Crystal  Symmetry  System  Method  Remark  Result
rhombohedral ZrTiN2  R-3m  substitutional Hf impurity at the Zr site, 25% Hf  LDA (VWN)  -  density of states within about 0.4 eV of the Fermi energy 0.364 states/eV per atom
monoclinic SnSi3  C2/m  substitutional As impurity at the Sn site, 1 in 8  PBE  -  density of states within about 0.4 eV of the Fermi energy 0.203 states/eV per atom
LiCo3Fe3Si4  R3m  -  PBE  -  density of states within about 0.4 eV of the Fermi energy 0.740 states/eV per atom; spin polarisation in the vicinity of the Fermi level -46.94 %; largest on-site spin moment 1.715 Bohr magnetons
monoclinic Pb2Si4C3Ge3  Cm  -  r2SCAN  -  density of states within about 0.4 eV of the Fermi energy 0.259 states/eV per atom
monoclinic Ca3Ga8  C2/m  -  r2SCAN  -  density of states within about 0.4 eV of the Fermi energy 0.293 states/eV per atom
hexagonal Cu2Cd5  P6_3/mmc  neutral H interstitial, 28-atom cell  r2SCAN  -  density of states within about 0.4 eV of the Fermi energy 0.224 states/eV per atom
monoclinic Sn2Si4C3Ge3  Cm  -  PBEsol+D3(BJ)  -  density of states within about 0.4 eV of the Fermi energy 0.144 states/eV per atom
trigonal HfPtSe2Te2  P3m1  -  optB88-vdW  -  density of states within about 0.4 eV of the Fermi energy 0.171 states/eV per atom
C49-TiSi2  -  substitutional Sb impurity at the Si site (12-fold site), 5% Sb  PBEsol  -  density of states within about 0.4 eV of the Fermi energy 0.342 states/eV per atom
Pt3Pd2  C2/m  -  optB88-vdW  doubtful  density of states within about 0.4 eV of the Fermi energy 1.499 states/eV per atom
trigonal PtSTe  P-3m1  -  PBE+D3(BJ)  -  density of states within about 0.4 eV of the Fermi energy 0.420 states/eV per atom
hexagonal ZrHfN2  P-6m2  -  PBEsol  -  density of states within about 0.4 eV of the Fermi energy 0.262 states/eV per atom
trigonal Pt3S2Se4  P3m1  substitutional Br impurity at the Se site (site 4 of 4), 6.25% Br  PBE+D3(BJ)  -  density of states within about 0.4 eV of the Fermi energy 0.264 states/eV per atom
cubic Mn2Co21B6  Fm-3m  neutral Co-site vacancy (12-fold site), 29-atom cell  PBE  -  density of states within about 0.4 eV of the Fermi energy 1.125 states/eV per atom; spin polarisation in the vicinity of the Fermi level -31.36 %; net magnetic moment of the simulation cell (spin only) 26.91 Bohr magnetons; largest on-site spin moment 2.839 Bohr magnetons
orthorhombic RhIrO4  Pmn2_1  substitutional N impurity at the O site (next to 3 Rh), 12.5% N  PBEsol  -  density of states within about 0.4 eV of the Fermi energy 0.436 states/eV per atom
ZrHf2TiN4  Cm  -  PBE  -  density of states within about 0.4 eV of the Fermi energy 0.364 states/eV per atom; mixing enthalpy with respect to C2/m ZrTi3N4 and C2/m ZrHf3N4 -5.103 meV atom⁻¹